First-principles data

Q: What does r2SCAN give for Mo2Cr [P-3m1] (remark: doubtful: it includes the strain energy of another functional's geometry)?
A: The E_form is 0.55 eV/atom.